Simulation summary

According to B2GP-PLYP-D3(BJ)//ωB97X-D3(BJ), the gas-phase dissociative ionization e⁻ + FeCpCl(CO)2 → FeCl(CO)2 + Cp⁺ + 2 e⁻ (remark: not checked against measurements; a ground state's spin is unsure; spin-contaminated) has a thermochemical threshold E_th(0 K) of 11.51 eV.
According to r²SCAN-D4//ωB97X-D3(BJ), the gas-phase dissociative ionization e⁻ + MoCl3(NCMe)2 → MoCl2(NCMe)2⁺ + Cl + 2 e⁻ (NCMe: acetonitrile) (remark: not checked against measurements) has a thermochemical threshold E_th(0 K) of 9.59 eV.
According to r²SCAN-D4//ωB97X-D3(BJ), the TiClBr⁻ + Br dissociation channel of electron attachment to an isolated TiClBr2 molecule (remark: not checked against measurements; a ground state's spin is unsure) has a thermochemical threshold E_th(0 K) of 2.58 eV.
According to PBE0-D3(BJ)//ωB97X-D3(BJ), the formation of the Ru(CO)2⁺/F⁻ ion pair in electron collisions with free RuF(CO)2 molecules (remark: not checked against measurements) has a thermochemical threshold E_th(0 K) of 9.01 eV.
At the r²SCAN-D4//ωB97X-D3(BJ) level, dissociative ionization of gas-phase HfHF2 by electron impact to give HfF2⁺ + H + 2e⁻ (remark: not checked against measurements) shows a thermochemical threshold E_th(0 K) of 10.62 eV.
At the CCSD(T)//ωB97X-D3(BJ) level, the electron-induced loss of a singly charged bromine cation from gas-phase SnOBr2 leaving neutral SnOBr and 2 free electrons (remark: not checked against measurements) shows a thermochemical threshold E_th(0 K) of 14.14 eV.
According to ωB97M-V//ωB97X-D3(BJ), the gas-phase dissociative ionization e⁻ + SiMeF2 → SiMeF + F⁺ + 2 e⁻ (remark: not checked against measurements) has a thermochemical threshold E_th(0 K) of 22.45 eV.
According to PBE0-D3(BJ)//ωB97X-D3(BJ), the gas-phase dissociative electron attachment e⁻ + InCl3(py) → InCl2(py)⁻ (as loosely held pieces) + Cl (py: pyridine) (remark: not checked against measurements) has a thermochemical threshold E_th(0 K) of 1.33 eV.